DFT results

formula, functional, remark, thermochemical threshold E_th(0 K) [eV]
gas-phase ion-pair formation e⁻ + SePh2 → SePh⁻ + Ph⁺ + e⁻, PBE0-D3(BJ)//ωB97X-D3(BJ), not checked against measurements, 9.09